DFT results

* GePb$_{3}$ in P$\bar{4}$m2, under 1 GPa: PBEsol average volume per atom 35.0 Å3/atom